Formula; Theory; Remark; Result; observed
tetragonal Nb5Se4(110)/trigonal SrMg2Sb2(10-11); r2SCAN+rVV10 with HSE06 band edges; this method failed a lab check: a barrier's change between two metals on one substrate; "electron Schottky barrier 0.87 eV; hole Schottky barrier 0.43 eV"; -
VPd2 on top of InGaP2(110); r2SCAN with HSE06 band edges; this method failed its lab check; "electron Schottky barrier 0.93 eV; hole Schottky barrier 0.80 eV"; -
tetragonal niobium arsenide (001)/cubic indium phosphide (110); r2SCAN+rVV10 with HSE06 band edges; this method failed a lab check: a barrier's change between two metals on one substrate; "electron Schottky barrier 0.58 eV; hole Schottky barrier 0.80 eV"; -
gold(111) on a zinc blende-type silicon carbide (110) substrate; r2SCAN+rVV10 with HSE06 band edges; -; electron Schottky barrier 0.61 eV; Au on SiC (6H): Schottky barrier for electrons = 1.42 eV ((0001) face, n-type, not corrected for image-force lowering, internal photoemission yield)
B2 TbMg(100)/loellingite iron diarsenide (101); r2SCAN+rVV10 with HSE06 band edges; "this method failed a lab check: a barrier's change between two metals on one substrate; 4f levels left out"; "electron Schottky barrier 0.86 eV; hole Schottky barrier 0.47 eV"; -
tetragonal yttrium disilicide (001)/rhombohedral molybdenum disulfide (0001); r2SCAN+rVV10 with HSE06 band edges; this method failed a lab check: a barrier's change between two metals on one substrate; "electron Schottky barrier 0.35 eV; hole Schottky barrier 1.06 eV"; -
Pt7Cu on top of zinc telluride (110); r2SCAN with HSE06 band edges; this method failed its lab check; "electron Schottky barrier 0.95 eV; hole Schottky barrier 1.01 eV"; -
iridium monosilicide on top of cadmium sulfide (10-10); r2SCAN with HSE06 band edges; "this method failed a lab check: a barrier's change between two contacts on one III–V crystal; this method failed a lab check: a barrier's change between two nitrides or other such compounds on Si or Ge"; "electron Schottky barrier 0.46 eV; hole Schottky barrier 1.70 eV"; -